First-principles data

trigonal ZrV5CN5 in P3m1 by GGA-PBEsol → cell volume per atom 9.0 Å3/atom